Q: What does rMS-RPBEl give for a neutral Na vacancy in rhombohedral Pb2IrNaO6 (R3) (40-atom cell)?
A: The DOS within ~0.4 eV of EF is 0.404 states/eV per atom.

Q: What does LDA give for a neutral Rh vacancy in tetragonal Rh2SrSiGe (I4mm) (25-atom cell)?
A: The DOS within ~0.4 eV of EF is 0.377 states/eV per atom.

Task: estimate the MS1 result for trigonal W4Nb2C3N3 (P3m1).
Answer: DOS within ~0.4 eV of EF 0.256 states/eV per atom

Q: What does PBEsol give for a neutral Si vacancy (4-fold site) in tetragonal PtIrYSi2 (P4/nmm) (40-atom cell)?
A: The DOS within ~0.4 eV of EF is 0.372 states/eV per atom.

Q: What does PBEsol give for NiCu6Ru2 (Immm)?
A: The DOS within ~0.4 eV of EF is 0.986 states/eV per atom and the alloy formation enthalpy from the I4/mmm parent compounds NiCu8 and NiRu8 is 214.2 meV/atom.

Q: What does TM give for a neutral Si vacancy (site 1 of 2) in trigonal Zn3Rh2MgSi2 (P3m1) (32-atom cell)?
A: The DOS within ~0.4 eV of EF is 0.300 states/eV per atom.

Task: estimate the r2SCAN-L result for an Al substitutional on Sn (4-fold site) in rhombohedral Sn4AgPt2 (R-3m) (1 in 16).
Answer: DOS within ~0.4 eV of EF 0.361 states/eV per atom

Task: estimate the HSEsol result for a vanadium substitutional on Ta in rhombohedral Re3TaS4Te4 (R3m) (1 in 4).
Answer: DOS within ~0.4 eV of EF 0.278 states/eV per atom